vanadium carbide (V3C) [#62] / PET-OMat-S (machine-learned potential) / volume per atom 11 Å³/atom
Sr3TiFe2O9 [P4/mmm], +1.6% uniaxial strain along [110] / WC / magnetic moment 0.4 μ_B/atom
Mg6Si2NF [Fm-3m], +1.6% biaxial strain in the (111) plane, other dimensions held / SG4 / E(ε) − E(0) 4.054 meV atom⁻¹ / average in-plane stress (tensile positive) 2.661 GPa
MgBa2B2O6 [#166] / TPSS / electron band mass 0.49 mₑ
Al4GaInSb4P2 [#8] / B3PW91 / strong optical absorption onset E_onset at 10 μm⁻¹ 3.017 eV / optical reflectivity at a wavelength of 589 nm 29.13 % / optical constant n at 589 nm 3.340 / Im(ñ) at 589 nm 0.127 / optical constant n at 193 nm 1.398 / Im(ñ) at 193 nm 2.968
intermetallic Ag7Al [#2] / GFN1-xTB (tight binding) / frequency of the lowest Γ-point optical mode (negative values denote imaginary frequencies) 60.81 cm^-1
C20H17N3O3 [#1] / LDA (remark: doubtful) / electron band mass 4.35 mₑ
TiAsO4F [#12] / PBEsol / volume per atom 14 Å³/atom
Hf2Zr2S7Se [P3m1], +2% uniaxial strain along [0001] / r2SCAN+D3(BJ) / computed bandgap energy 0.7 eV
strontium gold arsenide (SrAuAs) [#187] / revTPSS / heat of formation -0.9 eV per atom
barium cadmium oxide (Ba3CdO4) [#65] / r2SCAN / computed bandgap energy 2.1 eV
Zr4B3C [#221] / r2SCAN / computed bandgap energy 0.0 eV
Li6UO6 [R-3m] / HSE06 / computed bandgap energy 4.1 eV
lutetium gallium aluminum phosphide (LuGa2Al4P7) [#44], at 0.5 GPa / r2SCAN / lattice parameter a 3.906 Å / lattice parameter b 3.907 Å / c 39.29 Å / calculated density 3.540 g/cm3 / ⟨dNN⟩ 2.388 Å / d_min(Ga–first shell) 2.373 Å
MgTiPd4 [Cmmm] / SevenNet-0 (machine-learned potential) (remark: doubtful: it relaxed to a cell whose proportions differ from the given one's by over 8%) / frequency of the lowest Γ-point optical mode (negative values denote imaginary frequencies) -32.73 cm^-1
SrGeS3 [Pm-3m] / PBEsol+SOC / average DOS within approximately ±0.2 eV of the Fermi level 0.474 states/eV per atom